Calculated properties

Calculations on a thin film exposing the (010) face of VNi2 (about 7 Å thick, with Cr for the outermost V) with AM05 yield a net magnetic moment μ of 0.5 Bohr magnetons per atom.
With PBEsol, we obtain for a (110) film of CrCo (about 9 Å thick ({100} on the underlying cubic axes), with Mn for the outermost Cr) (remark: doubtful) a net magnetic moment μ of 0.6 Bohr magnetons per atom.
With r²SCAN, we obtain for CrF3 [R-3c] a net magnetic moment μ of 0.8 Bohr magnetons per atom.
Calculations on the (001) surface of RuCoNi [P21/m] (12.3 Å film) with r2SCAN+rVV10 yield a net magnetic moment μ of 1.1 Bohr magnetons per atom.
Calculations on Mn2Sb [P4/nmm] with LDA (remark: not the ground state) yield a net magnetic moment μ of 1.6 Bohr magnetons per atom. In the lab, it shows a saturation moment per atom of 0.624 μB (Cu2Sb (C38) type, extrapolated to 0 K, magnetization).
With PBE, we obtain for the (001) surface of EuS [Fm-3m] (11.4 Å film) a net magnetic moment μ of 3.5 Bohr magnetons per atom.
With vdW-DF-C09, we obtain for a thin film exposing the (0001) face of Mn3Sn (about 8 Å thick, with Ti for the outermost Mn) (remark: doubtful) a net magnetic moment μ of 0.5 Bohr magnetons per atom.
Calculations on the RhCo(11-20) surface [P-6m2] (5.2 Å film) with PBE yield a net magnetic moment μ of 1.5 Bohr magnetons per atom.
Calculations on Co3AlFe2 [P-3m1] with PBE yield a net magnetic moment μ of 1.6 Bohr magnetons per atom.
Calculations on the KCuMnS2(100) surface [I-4m2] (7.8 Å film) with PBEsol yield a net magnetic moment μ of 1.0 Bohr magnetons per atom.
Calculations on VSe2 [P-3m1] with PBEsol yield a net magnetic moment μ of 0.1 Bohr magnetons per atom.
Calculations on Heusler MnNi2Sb [Fm-3m] with RPBE yield a net magnetic moment μ of 1.1 Bohr magnetons per atom. Experiment gives MnNi2Sb (Fm-3m) a saturation moment per atom of 0.825 μB.